First-principles data

transition-state theory on r2SCAN+rVV10 gives a single Co adatom on Cu(111) with 0.25 ML Sb substituted into the top layer (remark: not checked against measurements; a lower route may have been missed; the added element's arrangement is assumed; the prefactor is assumed, and may be tenfold off) a per-path rate constant for adatom exchange with a surface atom at 25 °C of 0.17 s⁻¹, a per-path rate constant for adatom exchange with a surface atom at 100 °C of 74 s⁻¹, a per-path rate constant for adatom exchange with a surface atom at 250 °C of 75000 s⁻¹ and a per-path rate constant for adatom exchange with a surface atom at 400 °C of 3.5e+06 s⁻¹.
rev-vdW-DF2//r2SCAN+rVV10 gives the reaction In(CH3)3(g) + NH2* → NH(In(CH3)2)* + CH4(g) (exchange with a surface group; the two bonds swap partners) at a surface Al atom on otherwise H-covered AlN(0001) (H on three top atoms in four, a neighbouring Al bears H, 1.00 nm² cell) (remark: not checked against measurements; a lower path may exist; other bonds change too; the surface rearranged as it relaxed) a barrier height with respect to the start of the path of 2.08 eV, a transition-state energy relative to the separated reactants of 0.28 eV and a ΔE‡_rev (adsorbed products) of 2.43 eV.